Simulation summary

Task: estimate the PBEsol result for wurtzite AlN with Zn on 8.33% of the cation sites and Ti on 8.33% of the cation sites ((0001) film at -2% biaxial strain, one quasi-random Al40Zn4Ti4N48 cell, single domain) (remark: not checked against measurements).
Answer: elastic constant C11 376 GPa, elastic constant C12 165 GPa, elastic constant C13 120 GPa, elastic constant C33 360 GPa and elastic constant C44 90 GPa

Q: What does LDA give for wurtzite AlN co-doped with Ca (8.33% of cation sites) and Hf (8.33% of cation sites) (fully relaxed, single Al40Ca4Hf4N48 SQS, single domain) (remark: not checked against measurements)?
A: The elastic constant C11 is 324 GPa, the elastic constant C12 is 143 GPa, the elastic constant C13 is 123 GPa, the elastic constant C33 is 276 GPa and the elastic constant C44 is 97 GPa.

Q: What does r²SCAN give for polar orthorhombic (Pca21) Hf0.5Zr0.5O2 with Ti on 6.25% of the cation sites (biaxially strained (-1%) (111) film, one Hf15Zr15Ti2O64 special quasi-random supercell, monodomain state, direction 1 the long axis and direction 3 the polar axis, with P measured from fluorite) (remark: not checked against measurements)?
A: The elastic constant C11 is 363 GPa, the elastic constant C22 is 400 GPa, the elastic constant C33 is 389 GPa, the elastic constant C23 is 127 GPa, the elastic constant C13 is 101 GPa and the elastic constant C12 is 138 GPa.

Q: What does PBEsol give for Lu-doped polar orthorhombic ZrO2 (Pca2₁) with Lu on 6.25% of cation sites and charge-compensating vacancies on 1.56% of O sites (biaxially strained (-2%) (001) film, one Zr30Lu2O63 special quasi-random supercell, monodomain state, direction 1 the long axis and direction 3 the polar axis, with P measured from fluorite) (remark: not checked against measurements)?
A: The elastic constant C11 is 408 GPa, the elastic constant C22 is 373 GPa, the elastic constant C33 is 394 GPa, the elastic constant C23 is 145 GPa, the elastic constant C13 is 137 GPa and the elastic constant C12 is 193 GPa.

Q: What does r²SCAN give for yttrium-doped wurtzite GaN (16.7% of cation sites) ((0001) film, equibiaxial strain -1%, one SQS realization (Ga40Y8N48), single polarization domain) (remark: not checked against measurements)?
A: The elastic constant C11 is 296 GPa, the elastic constant C12 is 140 GPa, the elastic constant C13 is 116 GPa, the elastic constant C33 is 298 GPa and the elastic constant C44 is 73 GPa.

Q: What does r²SCAN give for Sr-doped polar orthorhombic Hf0.5Zr0.5O2 (Pca2₁) with Sr on 3.12% of cation sites and charge-compensating vacancies on 1.56% of O sites (biaxially strained (-2%) (111) film, one Zr16Hf15SrO63 special quasi-random supercell, monodomain state, direction 1 the long axis and direction 3 the polar axis, with P measured from fluorite) (remark: not checked against measurements)?
A: The elastic constant C11 is 401 GPa, the elastic constant C22 is 388 GPa, the elastic constant C33 is 381 GPa, the elastic constant C23 is 130 GPa, the elastic constant C13 is 128 GPa and the elastic constant C12 is 161 GPa.

Task: estimate the PBEsol result for 6.25 cat% Y-doped polar orthorhombic ZrO2 (Pca21) with charge-compensating vacancies on 1.56% of the oxygen sites and dopants sequentially filling neighboring cation layers perpendicular to the c axis (fully relaxed (zero stress), Zr30Y2O63 supercell, single ferroelectric domain, Voigt axes 1 ∥ long lattice vector and 3 ∥ P counted from fluorite) (remark: not checked against measurements).
Answer: elastic constant C11 334 GPa, elastic constant C22 384 GPa, elastic constant C33 384 GPa, elastic constant C23 135 GPa, elastic constant C13 110 GPa and elastic constant C12 142 GPa

Task: estimate the r2SCAN+rVV10 result for wurtzite-structure AlN with an overall cation-site B fraction of 16.7% and the dopants filling adjacent cation layers along c in turn (no external stress, supercell composition Al40B8N48, one polar domain) (remark: not checked against measurements).
Answer: elastic constant C11 375 GPa, elastic constant C12 126 GPa, elastic constant C13 112 GPa, elastic constant C33 399 GPa and elastic constant C44 120 GPa